We ran r²SCAN+rVV10 shifted to the HSE06 gap on Cs2Bi2PaS6 (space group C2/m) and found that its refractive index in the long-wavelength limit is 2.35, its high-frequency dielectric constant is 5.52, its RI at 589 nm is 2.51, its birefringence in the long-wavelength limit is 0.218, its birefringence value (Δn) at λ = 589 nm is 0.321 and its direct absorption onset at α = 1 μm⁻¹ is 2.22 eV.
When BaHoFe4O7 (space group P1) is calculated with r²SCAN+U shifted to the HSE06 gap, the refractive index in the long-wavelength limit is 2.07, the high-frequency dielectric constant is 4.29, the RI at 589 nm is 2.28, the birefringence in the long-wavelength limit is 0.092, the birefringence value (Δn) at λ = 589 nm is 0.393 and the direct absorption onset at α = 1 μm⁻¹ is 2.22 eV.
When CoMn2O6 (space group P-31m) is calculated with r²SCAN+U+rVV10 shifted to the HSE06 gap, the refractive index in the long-wavelength limit is 2.61, the high-frequency dielectric constant is 6.82, the RI at 589 nm is 2.84, the birefringence in the long-wavelength limit is 0.565, the birefringence value (Δn) at λ = 589 nm is 0.671 and the Abbe number Vd is 7.8.
We ran r²SCAN shifted to the HSE06 gap on Cs2AcIO6 (space group R-3m) and found that its refractive index in the long-wavelength limit is 1.81, its high-frequency dielectric constant is 3.26, its RI at 589 nm is 1.83, its birefringence in the long-wavelength limit is 0.021, its birefringence value (Δn) at λ = 589 nm is 0.023 and its Abbe number Vd is 44.
When CuCo4FeSe8 (space group F-43m) is calculated with r²SCAN shifted to the HSE06 gap, the refractive index in the long-wavelength limit is 4.49, the high-frequency dielectric constant is 20.2, the RI at 589 nm is 3.93, the direct absorption onset at α = 1 μm⁻¹ is 1.12 eV, the calculated blueshift of the absorption onset from the bandgap is 0.37 eV and the direct absorption onset at α = 10 μm⁻¹ is 1.13 eV.
We ran r²SCAN+U shifted to the HSE06 gap on Sr4Ca4Mn7TiO24 (space group Cm) and found that its refractive index in the long-wavelength limit is 2.55, its high-frequency dielectric constant is 6.48, its RI at 589 nm is 2.88, its birefringence in the long-wavelength limit is 0.022, its birefringence value (Δn) at λ = 589 nm is 0.050 and its direct absorption onset at α = 1 μm⁻¹ is 2.41 eV.
We ran r²SCAN+rVV10 shifted to the HSE06 gap on IrAt3 (space group C2/m) and found that its refractive index in the long-wavelength limit is 2.97, its high-frequency dielectric constant is 8.81, its RI at 589 nm is 3.81, its birefringence in the long-wavelength limit is 0.187, its birefringence value (Δn) at λ = 589 nm is 0.376 and its direct absorption onset at α = 1 μm⁻¹ is 1.96 eV.
When V2O3(SO4)2 (space group P21/c) is calculated with r²SCAN shifted to the HSE06 gap, the refractive index in the long-wavelength limit is 1.88, the high-frequency dielectric constant is 3.53, the RI at 589 nm is 1.95, the birefringence in the long-wavelength limit is 0.067, the birefringence value (Δn) at λ = 589 nm is 0.084 and the Abbe number Vd is 17.
We ran r²SCAN shifted to the HSE06 gap on TlAlGeO4 (space group P31c) and found that its refractive index in the long-wavelength limit is 1.80, its high-frequency dielectric constant is 3.25, its RI at 589 nm is 1.84, its birefringence in the long-wavelength limit is 0.018, its birefringence value (Δn) at λ = 589 nm is 0.021 and its Abbe number Vd is 33.
When Ba2YCu2F11 (space group P32) is calculated with r²SCAN shifted to the HSE06 gap, the refractive index in the long-wavelength limit is 1.51, the high-frequency dielectric constant is 2.28, the RI at 589 nm is 1.52, the birefringence in the long-wavelength limit is 0.015, the birefringence value (Δn) at λ = 589 nm is 0.015 and the Abbe number Vd is 82.
When Ca2ScPuO6 (space group P21/c) is calculated with r²SCAN shifted to the HSE06 gap, the refractive index in the long-wavelength limit is 2.02, the high-frequency dielectric constant is 4.09, the RI at 589 nm is 2.07, the birefringence in the long-wavelength limit is 0.029, the birefringence value (Δn) at λ = 589 nm is 0.032 and the Abbe number Vd is 28.
When NaPb2ICl4 (space group C2/m) is calculated with r²SCAN+rVV10 shifted to the HSE06 gap, the refractive index in the long-wavelength limit is 2.20, the high-frequency dielectric constant is 4.85, the RI at 589 nm is 2.31, the birefringence in the long-wavelength limit is 0.241, the birefringence value (Δn) at λ = 589 nm is 0.305 and the Abbe number Vd is 14.
When indium monoselenide (InSe) (space group Pnnm) is calculated with r²SCAN+rVV10 shifted to the HSE06 gap, the refractive index in the long-wavelength limit is 3.21, the high-frequency dielectric constant is 10.3, the RI at 589 nm is 4.00, the birefringence in the long-wavelength limit is 0.499, the birefringence value (Δn) at λ = 589 nm is 1.077 and the direct absorption onset at α = 1 μm⁻¹ is 1.86 eV. As measured, InSe (phase not stated) has an electronic permittivity of 4.9 (along c).
When RaThSb2 (space group R-3m) is calculated with r²SCAN shifted to the HSE06 gap + spin-orbit coupling, the refractive index in the long-wavelength limit is 3.79, the high-frequency dielectric constant is 14.4, the RI at 589 nm is 3.41, the birefringence in the long-wavelength limit is 0.184, the birefringence value (Δn) at λ = 589 nm is 0.270 and the direct absorption onset at α = 1 μm⁻¹ is 0.56 eV.
When CaMgBr4 (space group C2/m) is calculated with r²SCAN+rVV10 shifted to the HSE06 gap, the refractive index in the long-wavelength limit is 1.81, the high-frequency dielectric constant is 3.28, the RI at 589 nm is 1.84, the birefringence in the long-wavelength limit is 0.035, the birefringence value (Δn) at λ = 589 nm is 0.038 and the Abbe number Vd is 35.
When SrNiF6 (space group R-3) is calculated with r²SCAN+U shifted to the HSE06 gap, the refractive index in the long-wavelength limit is 1.67, the high-frequency dielectric constant is 2.80, the RI at 589 nm is 1.71, the birefringence in the long-wavelength limit is 0.008, the birefringence value (Δn) at λ = 589 nm is 0.010 and the Abbe number Vd is 22.
When bismuth phosphate (BiPO4) (space group I41/amd) is calculated with r²SCAN shifted to the HSE06 gap, the refractive index in the long-wavelength limit is 1.95, the high-frequency dielectric constant is 3.80, the RI at 589 nm is 1.99, the birefringence in the long-wavelength limit is 0.106, the birefringence value (Δn) at λ = 589 nm is 0.110 and the Abbe number Vd is 37.
We ran r²SCAN shifted to the HSE06 gap on Pr3GeO5(PO4) (space group P21/c) and found that its refractive index in the long-wavelength limit is 1.84, its high-frequency dielectric constant is 3.38, its RI at 589 nm is 1.86, its birefringence in the long-wavelength limit is 0.017, its birefringence value (Δn) at λ = 589 nm is 0.018 and its Abbe number Vd is 52.
We ran r²SCAN shifted to the HSE06 gap on AgScPuS4 (space group Imma) and found that its refractive index in the long-wavelength limit is 2.69, its high-frequency dielectric constant is 7.24, its RI at 589 nm is 3.30, its birefringence in the long-wavelength limit is 0.203, its birefringence value (Δn) at λ = 589 nm is 0.748 and its direct absorption onset at α = 1 μm⁻¹ is 1.59 eV.
We ran r²SCAN+rVV10 shifted to the HSE06 gap on Ra2P2S6 (space group P21/c) and found that its refractive index in the long-wavelength limit is 2.22, its high-frequency dielectric constant is 4.92, its RI at 589 nm is 2.30, its birefringence in the long-wavelength limit is 0.109, its birefringence value (Δn) at λ = 589 nm is 0.119 and its Abbe number Vd is 21.
When Ba2CoO4 (space group P21/c) is calculated with r²SCAN+U shifted to the HSE06 gap, the refractive index in the long-wavelength limit is 2.03, the high-frequency dielectric constant is 4.13, the RI at 589 nm is 2.13, the birefringence in the long-wavelength limit is 0.066, the birefringence value (Δn) at λ = 589 nm is 0.075 and the Abbe number Vd is 12.
When (H3O)Al(H5O2)F5·2H2O (space group Pc) is calculated with r²SCAN+rVV10 shifted to the HSE06 gap, the refractive index in the long-wavelength limit is 1.40, the high-frequency dielectric constant is 1.97, the RI at 589 nm is 1.41, the birefringence in the long-wavelength limit is 0.031, the birefringence value (Δn) at λ = 589 nm is 0.032 and the Abbe number Vd is 110.
We ran r²SCAN shifted to the HSE06 gap on KIn(SeO4)2 (space group R-3) and found that its refractive index in the long-wavelength limit is 1.70, its high-frequency dielectric constant is 2.90, its RI at 589 nm is 1.72, its birefringence in the long-wavelength limit is 0.010, its birefringence value (Δn) at λ = 589 nm is 0.010 and its Abbe number Vd is 47.
When CsRbNaSb (space group P-3m1) is calculated with r²SCAN+rVV10 shifted to the HSE06 gap, the refractive index in the long-wavelength limit is 2.57, the high-frequency dielectric constant is 6.62, the RI at 589 nm is 3.11, the birefringence in the long-wavelength limit is 0.077, the birefringence value (Δn) at λ = 589 nm is 0.065 and the direct absorption onset at α = 1 μm⁻¹ is 1.24 eV.
We ran r²SCAN shifted to the HSE06 gap on Na4Sn3S8 (space group C2/c) and found that its refractive index in the long-wavelength limit is 2.23, its high-frequency dielectric constant is 4.98, its RI at 589 nm is 2.37, its birefringence in the long-wavelength limit is 0.051, its birefringence value (Δn) at λ = 589 nm is 0.060 and its Abbe number Vd is 10.
We ran r²SCAN shifted to the HSE06 gap on Na2UTeO7 (space group Ama2) and found that its refractive index in the long-wavelength limit is 1.88, its high-frequency dielectric constant is 3.52, its RI at 589 nm is 1.92, its birefringence in the long-wavelength limit is 0.027, its birefringence value (Δn) at λ = 589 nm is 0.025 and its Abbe number Vd is 28.
When Bi3O2(AsO4)2 (space group P-1) is calculated with r²SCAN shifted to the HSE06 gap, the refractive index in the long-wavelength limit is 2.58, the high-frequency dielectric constant is 6.67, the RI at 589 nm is 1.93, the birefringence in the long-wavelength limit is 0.462, the birefringence value (Δn) at λ = 589 nm is 0.476 and the direct absorption onset at α = 1 μm⁻¹ is 1.00 eV.
When Mg3UN4 (space group I4/mmm) is calculated with r²SCAN shifted to the HSE06 gap, the refractive index in the long-wavelength limit is 2.48, the high-frequency dielectric constant is 6.15, the RI at 589 nm is 2.60, the birefringence in the long-wavelength limit is 0.079, the birefringence value (Δn) at λ = 589 nm is 0.055 and the Abbe number Vd is 16.
When C18H20CuN2O10S2 (space group P-1) is calculated with r²SCAN+rVV10 shifted to the HSE06 gap, the refractive index in the long-wavelength limit is 1.72, the high-frequency dielectric constant is 2.97, the RI at 589 nm is 1.76, the birefringence in the long-wavelength limit is 0.338, the birefringence value (Δn) at λ = 589 nm is 0.370 and the Abbe number Vd is 30.
We ran r²SCAN shifted to the HSE06 gap on Al2GeO5 (space group Cmcm) and found that its refractive index in the long-wavelength limit is 1.74, its high-frequency dielectric constant is 3.02, its RI at 589 nm is 1.75, its birefringence in the long-wavelength limit is 0.047, its birefringence value (Δn) at λ = 589 nm is 0.050 and its Abbe number Vd is 67.
We ran r²SCAN+rVV10 shifted to the HSE06 gap on BeBrCl (space group Ima2) and found that its refractive index in the long-wavelength limit is 1.72, its high-frequency dielectric constant is 2.97, its RI at 589 nm is 1.74, its birefringence in the long-wavelength limit is 0.046, its birefringence value (Δn) at λ = 589 nm is 0.048 and its Abbe number Vd is 49.
We ran r²SCAN shifted to the HSE06 gap + spin-orbit coupling on RbTl2PaSe4 (space group P2/m) and found that its refractive index in the long-wavelength limit is 2.66, its high-frequency dielectric constant is 7.06, its RI at 589 nm is 2.99, its birefringence in the long-wavelength limit is 0.338, its birefringence value (Δn) at λ = 589 nm is 0.496 and its direct absorption onset at α = 1 μm⁻¹ is 1.79 eV.